optB88-vdW//rev-vdW-DF2 predicts that the surface step chd* → cyclo[CH2CHCHCHCHCH]* + H* on the Rh(111) surface carrying 6.0 preadsorbed Cl per nm² (1.01 nm² cell, chd: 1,3-cyclohexadiene) (remark: the same calculation in rev-vdW-DF2 missed its lab check on clean surfaces' barriers; the layer rearranges into a higher form than its reference, and a lower one may exist; the clean surface's value is doubtful) has an energy of the transition state less that on the clean surface, both relative to the gas of 1.11 eV.
LAK on r2SCAN geometries gives an O atom (bonded to 3 In; to 4 In without the defect; 3.99 Å from the defect) at interstitial H (charge -1; as a hydroxyl; nearest metals In at 2.5 Å, In at 2.5 Å, In at 2.6 Å, In at 2.8 Å and In at 3.2 Å) in amorphous oxide of In and Ga in the atomic ratio 3:1 (remark: such values missed their lab check; a learned potential made the glass; metals trap two of the electrons, and in HSE06 such forms are almost never as stable as charge +1; includes a lasting rearrangement of the glass) a quadrupole coupling C_Q of ¹⁷O of -1.86 MHz.
harmonic transition-state theory on optB88-vdW//rev-vdW-DF2 predicts that Ni(CH2CHCH2)2(a) → Ni(CH2CHCH2)(a) + CH2CHCH2(a) on Si-terminated NiSi2(111) with 5.2 adsorbed CH2CHCH2 per nm² (lateral cell area: 1.15 nm²) (remark: the same calculation in rev-vdW-DF2 missed its lab check on clean surfaces' barriers; the surface itself rearranges; it may split as it lands; the layer has a lower arrangement that the search missed; the layer rearranges into a higher form than its reference, and a lower one may exist; the search may have missed a lower arrangement of the layer; may be too fast, as any rise to the separated fragments isn't counted) has a log10 of the forward rate constant in s⁻¹ (200 °C) of 2.0, a log10 of the forward rate constant in s⁻¹ (300 °C) of 3.4 and a log10 of the forward rate constant in s⁻¹ (400 °C) of 4.4.
PBEsol predicts that wurtzite-type Al0.67Sc0.33N doped with titanium on 8.33% of the cation sites and carbon on 8.33% of the anion sites (0 GPa, one Al28Sc16Ti4C4N44 quasirandom supercell, spatially uniform +P to −P switching through P6_3/mmc) (remark: the same calculation in r2SCAN+rVV10 missed its lab check; real films switch at far lower fields) has an intrinsic coercive field from the path's steepest slope (forward) of 6.1 MV/cm and an intrinsic coercive field from the path's steepest slope (backward) of 3.1 MV/cm.
transition-state theory on HSE06-D3(BJ)//r2SCAN+rVV10 gives the etch step (*O)2SiF2 + CHF3(g) → (*O)SiF3 + *OCHF2 (CHF3 breaking the Si-O back bond; once the site has reacted with 1 HF) on amorphous SiO2 slab carrying 4.1 F atoms per nm² of surface (Si site, starting coordination 2 F (1.56, 1.57 Å) + 2 O (1.60, 1.60 Å), rupture of the 1.60 Å bond, lateral cell area 1.45 nm²) (remark: r2SCAN+rVV10 missed its lab check on barriers; one patch of a glass that a learned potential made; one site of one small amorphous model; the surface is metastable, as it has a lower form) a log10 of the rate of crossing the barrier in s⁻¹ (from the gas at 1 Torr, per free site, 25 °C) of -41.0, a log10 of the rate of crossing the barrier in s⁻¹ (from the gas at 1 Torr, per free site, 250 °C) of -22.9, a log10 of the rate of crossing the barrier in s⁻¹ (from the gas at 1 Torr, per free site, 600 °C) of -12.9, a log10 of the rate constant of crossing the barrier in s⁻¹ (from the adsorbed state, 25 °C) of -33.7, a log10 of the rate constant of crossing the barrier in s⁻¹ (from the adsorbed state, 250 °C) of -14.1 and a log10 of the rate constant of crossing the barrier in s⁻¹ (from the adsorbed state, 600 °C) of -3.6.
ωB97M-V/SMD//B3LYP-D4 gives transition state 3 in the aqueous-phase Ti–O scission of the TiO2 model cluster Ti(OH)3-OTi(OH)3 by H3PO4 (no further explicit waters, etchant at 1 mol/L, a path on which the metal first binds the new group; at this point: Ti-O breaks) a Ti-O Wiberg bond order (bond to the leaving group) of 0.06, an intrinsic atomic orbital charge on the central Ti of 1.52 e and an intrinsic atomic orbital charge on the leaving O of -0.71 e.
PBEsol on HSE06 geometries predicts that the Cl(O)–Be(Ga) center in monoclinic gallium sesquioxide (charge +1, spin 1/2, on the Ga site with 4 O at a mean 1.84 Å and the O site with 3 Ga at a mean 1.91 Å, about C1 symmetry, nucleus: Ga with 4 O at 1.82 to 1.94 Å, 1.94 Å from the atom with the most spin) has a net spin on the atom (in its Voronoi cell) of -0.003 electrons.
HSE06 predicts that Co(i) in Al7BN8 (No. 8) (chemically ordered alloy) (remark: a lower state may be missing; this method missed its lab check) has a lowest stable charge of -1 e.
r2SCAN gives C(O) in rutile tin(IV) oxide (No. 136) (spin magnetic moments of 0 and 1 μB in charge states +6 and +5, respectively) (remark: it has rearranged away from the named sites; the same atoms are lower as another defect; one charge is never the lowest (negative U); an unsure charge correction; such values missed their lab check) a relaxation energy (charge +6, from the geometry of charge +5) of 0.78 eV, a Huang Rhys factor (charge +6, from the geometry of charge +5) of 27, an effective phonon energy (charge +6, along the +6/+5 configuration coordinate) of 21 meV and an effective phonon energy (charge +5, along the +6/+5 configuration coordinate) of 17 meV.
r2SCAN ΔSCF on r2SCAN+rVV10 geometries predicts that a surface Co atom (bonded to 7 Si, and to Al of the adsorbate; 0.5 Å below the adsorbate-free surface's top heavy atom) beside reacted AlMeCl2 (split into AlCl2 (on Co) and CH3 (on Si)) on Si-terminated bare CoSi2(111) surface (outermost trilayer Si-Co-Si) (surface coverage 0.91 nm⁻²) (remark: its lab check passed, but had no case like this; other products may be lower) has a core-level Co 2p3/2 binding-energy shift (relative to the substrate's own line) of -0.05 eV, an initial-state part of the Co 2p3/2 shift (relative to the substrate's own line) of 0.08 eV and a final-state (screening) part of the Co 2p3/2 shift (relative to the substrate's own line) of -0.13 eV.
PBEsol ΔSCF on r2SCAN+rVV10 geometries gives an F atom (bonded to B) of intact adsorbed BF3 on hydroxylated monoclinic ZrO2(-111), with 4.5 bridging OH per nm² (coverage 0.75 per nm²) (remark: not checked against measurements; a bond of the surface opens) a core-level F 1s binding-energy shift (relative to F bonded to B in gaseous BF3) of -3.51 eV.
HSE06 ΔSCF on r2SCAN+rVV10 geometries predicts that a Hf atom (bonded to 4 I, and to 2 O of the surface) of intact adsorbed HfI4 on pristine anatase TiO2(101) (surface coverage 0.86 nm⁻²) (remark: not checked against measurements; less sure for a transition metal in a compound) has a core-level Hf 4f7/2 binding-energy shift (relative to Hf bonded to 4 I in gaseous HfI4) of -1.28 eV.
HSE06 predicts that Nb on Hf's site next to Sr on Hf's site in monoclinic HfO2 (P21/c) (charge 0, spin 1/2, about C1 symmetry, nucleus: Hf with 7 O at 1.97 to 2.41 Å, 2.09 Å from the atom with the most spin) (remark: this charge is never the stable one) has a net spin on the atom (in its Voronoi cell) of -0.013 electrons, a net s spin on the atom (in its PAW sphere) of -0.001 electrons, a net p spin on the atom (in its PAW sphere) of -0.001 electrons and a net d spin on the atom (in its PAW sphere) of -0.013 electrons.
HSE06 ΔSCF on r2SCAN+rVV10 geometries gives a surface N atom (bonded to 4 Si; 1.9 Å below the adsorbate-free surface's top heavy atom; one of 2 alike) beside reacted AlCl3 (split into AlCl (on N) and 2 × Cl (on Si)) on clean β-Si3N4(10-10) surface (surface coverage 0.76 nm⁻²) (remark: its lab check passed, but had no case like this; other products may be lower) a core-level N 1s binding energy (from the vacuum level of the adsorbate-free surface, calibrated to one measured line) of 403.99 eV and a core-level N 1s binding-energy shift (relative to the substrate's own line) of 0.40 eV.
HSE06 ΔSCF on r2SCAN+rVV10 geometries predicts that a surface Ga atom (bonded to 3 N, and to I of the adsorbate; 0.1 Å below the adsorbate-free surface's top heavy atom) beside reacted SiH2I2 (split into H2ISi (on Ga and N) and I (on Ga)) on pristine GaN(10-10) (surface coverage 1.01 nm⁻²) (remark: its lab check passed, but had no case like this; its calibration, in a metal, may not carry over; other products may be lower) has a core-level Ga 2p3/2 binding energy (from the vacuum level of the adsorbate-free surface, calibrated to one measured line) of 1121.82 eV.
transition-state theory on RPBE with r2SCAN+rVV10's prefactor gives a single O adatom on Nb(100) (remark: the same calculation in r2SCAN+rVV10 missed its lab check on barriers) a rate per path of hopping in the easiest direction (25 °C) of 5.1e+06 s⁻¹, a rate per path of hopping in the easiest direction (100 °C) of 8.4e+07 s⁻¹, a rate per path of hopping in the easiest direction (250 °C) of 2e+09 s⁻¹ and a rate per path of hopping in the easiest direction (400 °C) of 1.2e+10 s⁻¹.
RPBE//rev-vdW-DF2 gives the reaction Ti(N(CH3)2)3(Cp)* → Ti(N(CH3)2)2(Cp)* + N(CH3)2* on Si-terminated C54-TiSi2(111) precovered with 3.3 N(CH3)2 per nm² (1.82 nm² cell) (remark: the reactant is unbound in this method, so this means little) an activation barrier from the adsorbed reactant of 2.50 eV.
PBEsol gives the band of the antisymmetric N-C stretch of CH3 bonded to N (3 modes per cell) at the reacting site after the step O-H* + Hf(NMe2)4 → O-Hf(NMe2)3* + HNMe2 on Si0.5Ge0.5(100) decorated with OH on each dimer's Si atom and H on its Ge atom, zigzag along the row (A_cell = 1.2 nm²) (remark: not checked against measurements; one random arrangement of the alloy; the product may have lower forms; rough, from few k-points) an infrared intensity (per cell, summed over both in-plane directions) of 87 km/mol.
HSE06 predicts that a Si dangling bond (backed by three C) with N in place of the Si near the interface of SiO2 on the polar faces of 4H-SiC (model 2) (0.8 Å into the 4H-SiC from its (0001) silicon-face interface with SiO2 (interface 1)) (remark: one site in one model; not checked against measurements) has a passivation reaction energy (negative if exothermic) exchanging atoms with N2 molecules and Si (Fermi level at mid-gap of 4H-SiC) of 2.97 eV.
r2SCAN+rVV10 gives the band of the antisymmetric Ge-H stretch of GeH3 bonded to Ge (2 modes per cell) at the reacting site after the step Ge2H6(g) → Ge2H5* + H* (at two bonded surface atoms (bare Si and bare Si)) on Si(110) covered with hydrogen except at the reacting site (A_cell = 1.3 nm²) (remark: the product may have lower forms) a harmonic wavenumber (intensity-weighted mean) of 2151 cm-1, an anharmonic wavenumber (Morse estimate) of 2073 cm-1 and a harmonic wavenumber with D in place of H of 1533 cm-1.
r2SCAN predicts that an In atom (bonded to 5 O; 3.68 Å from the defect) at an O vacancy (charge +2; the missing O was bonded to 2 In, 1 Ga and 1 Zn; nearest metals In at 2.0 Å, Ga at 2.1 Å, In at 2.6 Å, Zn at 2.8 Å and Zn at 3.2 Å) in amorphous multicomponent oxide with In, Ga and Zn cations in a mole ratio of 3:1:2 (remark: such values missed their lab check, which had only other elements; a learned potential made the glass; includes a lasting rearrangement of the glass) has a quadrupole coupling C_Q of ¹¹⁵In of 197 MHz and a field-gradient asymmetry η of 0.79.
r2SCAN on HSE06 geometries gives Ca on Al's site next to F on O's site in α-Al2O3 (R-3c) (charge +1, spin 1/2, about C1 symmetry, nucleus: Al with 6 O at 1.83 to 1.98 Å, 3.28 Å from the atom with the most spin) a quadrupole coupling eQVzz/h of ²⁷Al of 3.37 MHz and a net spin on the atom (in its Voronoi cell) of -0.002 electrons.
r2SCAN on r2SCAN+rVV10 geometries gives an N atom (bonded to 2 C and Zr; one of 2 alike) of intact adsorbed Zr(NMe2)4 on clean Al(111) (surface coverage 0.91 nm⁻²) a Bader charge of N (ground state) of -1.27 e.
harmonic transition-state theory on optB88-vdW//rev-vdW-DF2 gives the reaction CCCH2O* + O* → CCCHO* + OH* on Ir(100) (remark: the same calculation in rev-vdW-DF2 missed its lab check on barriers) a log10 of the forward rate constant in s⁻¹ (200 °C, per site at unit coverages) of 1.1, a log10 of the forward rate constant in s⁻¹ (300 °C, per site at unit coverages) of 3.1, a log10 of the forward rate constant in s⁻¹ (400 °C, per site at unit coverages) of 4.6 and a log10 of the backward rate constant in s⁻¹ (300 °C, per site at unit coverages) of 0.1.
HSE06 ΔSCF gives a Si atom (bonded to 4 Si at 2.34 to 2.36 Å; 3.8 Å from the defect's centre; 6.5 Å into the Si from the other interface) at a Si vacancy (charge -1; spin moment 1 μB; 8.6 Å into the Si from the interface) in a stack of (110)Si/SiO2 structure (remark: atoms' shifts narrowly missed their lab check; one small model of the interface; the mean of any spin-split line; the frozen core made Si's shifts 12% too large in test molecules) a core-level Si 2p binding-energy shift (relative to the same atom without the defect) of -0.45 eV.
ωB97X-D3(BJ) gives gaseous NbF4(NEtMe) (name: (ethylmethylamido)tetrafluoroniobium) a zero-point energy of 3.279 eV.
PBEsol ΔSCF on r2SCAN+rVV10 geometries gives a Ga atom (in C2H5Ga; bonded to C, and to 3 O of the surface) of the adsorbed product of the step O-H* + O-GaEt2* → (O)2GaEt* + C2H6 (earlier: GaEt3 binds at O-H and loses Et as C2H6) on a-InGaZnO4 (6.9 OH/nm²) (surface coverage 0.86 nm⁻²) (remark: its lab check passed, but had no case like this; one small patch, and a learned potential made the glass; the surface is metastable, as it has a lower form; the product may have lower forms) a core-level Ga 2p3/2 binding-energy shift (relative to the substrate's own line) of 0.45 eV.
PBEsol ΔSCF on r2SCAN geometries gives an O atom (bonded to 3 Hf at 1.97 to 2.78 Å; 3.0 Å from the defect's centre; 4.5 Å into the monoclinic HfO2(010) from the electrode's outer plane) at interstitial O (4.1 Å into the monoclinic HfO2(010) from the electrode's outer plane) in a stack of (010)-oriented monoclinic HfO2 between two (001)-oriented TiN electrodes (remark: atoms' shifts narrowly missed their lab check; one small model of the interface; the stack has a lower, rebuilt form; includes a wider rearrangement of the stack; atoms move off their sites; the oxide's binding energies are probably too high) a core-level O 1s binding energy (from the Fermi level, calibrated to one measured line) of 530.67 eV.
r2SCAN-D4/SMD//B3LYP-D4 with 12 explicit outer waters gives the aqueous equilibrium [B(C4H4O6)(OH)] + H2O ⇌ [B(C4H4O6)(OH)2]⁻ + H⁺ (ligand, in any protonation state: L-tartrate) (remark: the same calculation in ωB97M-V/SMD missed its lab check; the method's mean absolute error on like measurements is 2.6 log units) a pKa at 25 °C of -2.2.
transition-state theory with Eckart tunneling on PW6B95-D3(BJ)//ωB97X-D3(BJ) predicts that the gas-phase oxidative addition of SiH2Cl2 to the acetylacetonate complex Rh(C2H4)2(acac), yielding RhH(SiHCl2)(C2H4)2(acac) (acac: acetylacetonate) (remark: the same calculation in ωB97M-V missed its lab check on rates; may be far slower at low pressure) has a log10 of the rate constant in cm³ molecule⁻¹ s⁻¹ (100 °C, high-pressure limit) of -17.1, a log10 of the rate constant in cm³ molecule⁻¹ s⁻¹ (200 °C, high-pressure limit) of -16.7, a log10 of the rate constant in cm³ molecule⁻¹ s⁻¹ (300 °C, high-pressure limit) of -16.5 and a log10 of the rate constant in cm³ molecule⁻¹ s⁻¹ (400 °C, high-pressure limit) of -16.3.
HSE06 predicts that Zn(i) in bixbyite scandium sesquioxide (lowest-energy structure on the migration pathway) (remark: not checked against measurements) has a lowest principal value of the elastic dipole (positive if it expands the crystal) (charge +2, Fermi level at the valence band top) of 7.2 eV, a middle principal value of the elastic dipole (positive if it expands the crystal) (charge +2, Fermi level at the valence band top) of 7.2 eV and a highest principal value of the elastic dipole (positive if it expands the crystal) (charge +2, Fermi level at the valence band top) of 9.6 eV.
DD-PBE0 on r2SCAN geometries gives ruthenium interstitial in amorphous SrTiO3 (charge 0 e, most stable site in each amorphous cell, cell-averaged) (remark: not checked against measurements; a learned potential made the glass) a solution energy (against a free Ru atom) of -2.78 eV.